## (2×1)-reconstructed Si(100) surface with one Si–OH and one Si–H per dimer, all Si–OH on the same side of the row, surface Si atom (bonded to H and 2 Si, and to C of the adsorbate; 1.4 Å below the adsorbate-free surface's top heavy atom) beside reacted COS (inserted into a surface Si-Si bond), adsorbed at a surface density of 0.85 × 10¹⁴ per cm²
r²SCAN ΔSCF on r²SCAN+rVV10 geometries results
remark: its lab check passed, but had no case like this; the surface is metastable, as it has a lower form; other products may be lower
E_B(Si 2p3/2) (adsorbate-free surface E_vac = 0, calibrated to one experimental line): 104.14 eV
ΔBE(Si 2p3/2) vs. the substrate peak: 0.57 eV
initial-state contribution to the Si 2p3/2 core-level shift relative to the substrate peak: 0.11 eV
Si 2p3/2 core-level shift from the substrate line (final-state part only): 0.46 eV